1. monoclinic hafnia, oxygen vacancy paired with substitutional yttrium on the hafnium site, O site in a shell of 3 Hf, mean radius 2.08 Å, charge states -1 and -2 with net moments of 0 μB and 1 μB respectively: DD-r2SCAN (remark: the pair isn't bound at some charges; the host also self-traps holes; such values missed their lab check) E<sub>em</sub>^vert (h⁺ capture, initial q = -2) 5.22 eV